{"compound": "Ag2CdSnTe3Se", "space_group": "Cm", "method": "PBEsol", "min. optical phonon freq. at Γ (imag. as negative) [cm⁻¹]": 27.39}